Formula & Symmetry & Case & Functional & Calculated E_gap [eV] \\
\hline
hexagonal BaO₃Pd & P6₃mc & fixed CaPdO₃ cell & DFT-HSE06 & 3.29 \\